hexagonal HfC (hafnium monocarbide) (space group P6_3/mmc) | PBE | average DOS within approximately ±0.4 eV of the Fermi level 0.095 states/eV per atom